Calculations on AlGaSe3 (Cmc2_1) (-1% uniaxial strain along [001]) with r²SCAN+D3(BJ) yield a cell volume per atom of 23.1 A^3/atom.
Calculations on BiSnPd2Au2 (Cmcm) with PET-OMat-S (machine-learned potential) yield an E_form of -0.23 eV/atom.
With HSE06, we obtain for Mg7Se5Te2 (R3m) (+2% uniaxial strain along [11-20]) a computed band-gap energy of 2.38 eV.
With PET-OMAD-S (machine-learned potential), we obtain for MgNbPt2 (P4/mmm) (remark: without LO-TO splitting) a top zone-centre optical mode of 293 1/cm.
With PBEsol, we obtain for ScAgMgSe3 (Cm) a Θ_D (elastic) of 159.7 K.
Calculations on Pb4SnSe3Te2 (I4mm) with AM05 yield a computed minimum vertical band gap of 0.447 eV.
Calculations on TaIrCo4 (F-43m) (-0.75% biaxial strain in the (001) plane) with HSE06 yield a net magnetic moment μ of 1.32 Bohr magnetons per atom.
With PET-MAD-S 1.6 (machine-learned potential), we obtain for Pt2La3CaSi2 (P-1) a compression modulus of 60 GPa.
With PBEsol, we obtain for InGaB2N4 (P3m1) an extinction coefficient k at 193 nm of 0.911.
With WC, we obtain for Ga3PtMg3Ge2 (P-62m) a density of states within about 0.2 eV of the Fermi energy of 0.172 states/eV per atom.
With r2SCAN, we obtain for InAg2ScS4 (P2/m) (on the lattice of ScAg2BiS4) a median ħω of optical transitions of 4.269 eV.
With r2SCAN, we obtain for FeCuSi (Cmcm) a net magnetic moment μ of 0.00 Bohr magnetons per atom.